Computed values

crystal  case  method  remark  adsorption energy before reaction (negative if bound) [eV]  reaction energy (from the separated reactants to the product) [eV]
clean InN(000-1)-2×2 with In adatoms  reaction GaCl3(g) → GaCl2* + Cl* (dissociative adsorption; GaCl2 goes to the In adatom and Cl to the N rest atom) at an adatom and the nearest rest atom (bare In and bare N), 1.30 nm² cell  HSE06-D3(BJ)//r²SCAN+rVV10  not checked against measurements  -4.70  -1.42